DFT results

When Li2BaSn2Te4 (R-3m) is calculated with r2SCAN+rVV10 (remark: without LO-TO splitting), the highest optical phonon frequency at Γ is 304 1/cm.
When F8K6MnO4TiZr (C2/m) is calculated with PBEsol+U (remark: without LO-TO splitting), the highest optical phonon frequency at Γ is 781 1/cm.